DFT results

According to HISS, N_O + H near the interface of amorphous SiO2 on amorphous InGaZnO4 (z = 6.3 Å into amorphous InGaZnO4, with z = 0 at interface 2) (remark: one site in one model; a metastable level in HSE06; the glass itself may hold the carrier; includes a wider rearrangement of the stack; an unsure charge correction; the same calculation in HSE06 missed its lab check) has a transition level above valence band of amorphous InGaZnO4 (+2/+1) of 3.44 eV.
According to HISS, interstitial O near the interface of amorphous Al2O3 on amorphous InGaZnO4 (0.9 Å into the amorphous Al2O3 from interface 2, bonded to 2 O at charge +2, bonded to 3 Al at charge -2) (remark: one site in one model; a metastable level in HSE06; not converged with the cell's size; the same calculation in HSE06 missed its lab check) has a transition level above valence band of amorphous InGaZnO4 (0/-1) of 3.28 eV.